Calculated properties

MgCd2Te3 (space group Cc, monoclinic), uniaxially strained by +1% along [010]
functional: DFT-LDA
electron effective mass: 0.09 mₑ

Mg2ZrTaN4 (space group Imma, orthorhombic), 46% unlike-species pairs, Imma ordering
functional: r²SCAN
mean density of states in a window of roughly ±0.4 eV centred on E_F: 0.207 states/eV per atom
ΔE vs. P2/m order: -5.637 meV/atom

Pt2Al3 (space group P-3m1, trigonal), applied [0001]–[1-100] shear of +0.75%
functional: GGA-PBEsol
mean density of states in a window of roughly ±0.2 eV centred on E_F: 0.174 states/eV per atom
strain energy per atom: 0.229 meV/atom
shear component of the stress tensor: 0.616 GPa

Fe2WCSn (space group P4/mmm, tetragonal), +2% equibiaxial strain in (001), other strain components zero
functional: HSE
mean density of states in a window of roughly ±0.2 eV centred on E_F: 0.281 states/eV per atom
DOS spin polarization near E_F: -76.69 %
largest local magnetic moment (spin contribution): 2.538 μB

AgCu4CoSn2 (space group Pmm2, orthorhombic), biaxial ε_∥ = -2%, (010) plane
functional: r²SCAN
mean density of states in a window of roughly ±0.2 eV centred on E_F: 0.274 states/eV per atom
DOS spin polarization near E_F: -9.66 %
largest local magnetic moment (spin contribution): 1.784 μB
strain energy per atom: -16.41 meV/atom
mean in-plane stress (negative in compression): -2.071 GPa

Ge8SiC7 (space group P3m1, trigonal)
functional: DFT-LDA
mean density of states in a window of roughly ±0.4 eV centred on E_F: 0.235 states/eV per atom

Sc4CdCu2Zn (space group R-3m, rhombohedral)
functional: GGA-PBEsol
lowest zone-center optical phonon frequency (negative if imaginary): 72.02 cm⁻¹

GeBi2Sb2S7 (space group P-3m1, trigonal)
functional: TASK
electron effective mass: 0.28 mₑ